Simulation summary

When aluminum diffusion in the Rh lattice is calculated with GGA-PBEsol (remark: the same calculation in r2SCAN missed its lab check), the migration energy of the substitutional aluminum–rhodium vacancy complex is 1.81 eV.